| Compound | Symmetry | Case | Method | Remark | Result |
|---|---|---|---|---|---|
| orthorhombic Sn2SiGeO8 | Immm | biaxially strained by +2% in the (001) plane | PBE | doubtful | static dielectric constant 16.2 |
| monoclinic In4N2PSb | Cm | - | PBEsol | - | density of states within about 0.2 eV of the Fermi level 0.208 states/eV per atom |
| orthorhombic gold dioxide | Fmmm | biaxially strained by -3% in the (001) plane | rev-vdW-DF2 | - | density of states within about 0.2 eV of the Fermi level 0.805 states/eV per atom; mean Fermi velocity 2.330 10⁵ m/s; energy relative to the unstrained cell 16.47 meV/atom; mean in-plane stress, positive in tension -5.188 GPa |
| orthorhombic platinum silicide | Pnma | under uniaxial strain of +2% in the [100] direction, other dimensions fixed | PBE | - | density of states within about 0.2 eV of the Fermi level 0.240 states/eV per atom |